DFT results

BaCa2O3 (P-3m1), temperature: 300, grain: 1 by Boltzmann equation in r2SCAN => mean lattice thermal conductivity at 300 K by the Boltzmann equation in r2SCAN 3.96 W/(m K), lattice thermal conductivity in its worst direction at 300 K by the Boltzmann equation in r2SCAN 3.24 W/(m K), ratio of the best direction's lattice thermal conductivity to the worst's at 300 K by the Boltzmann equation in r2SCAN 1.34, mean width of the phonons, as a share of their frequency, at 300 K by the Boltzmann equation in r2SCAN 3.49 %, share of the lattice thermal conductivity that is tunnelling between modes at 300 K by the Boltzmann equation in r2SCAN 7.43 %, mean lattice thermal conductivity in grains of 1 nm at 300 K by the Boltzmann equation in r2SCAN 0.977 W/(m K)
HgCu₂SiTe₂Se₂ (Fmm2), temperature: 300 by Boltzmann equation in r2SCAN+rVV10 => mean lattice thermal conductivity at 300 K by the Boltzmann equation in r2SCAN 0.96 W/(m K), lattice thermal conductivity in its worst direction at 300 K by the Boltzmann equation in r2SCAN 0.83 W/(m K), ratio of the best direction's lattice thermal conductivity to the worst's at 300 K by the Boltzmann equation in r2SCAN 1.26, mean width of the phonons, as a share of their frequency, in r2SCAN with dispersion forces at 300 K 4.5 %, share of the lattice thermal conductivity that is tunnelling between modes in r2SCAN with dispersion forces at 300 K 10.48 %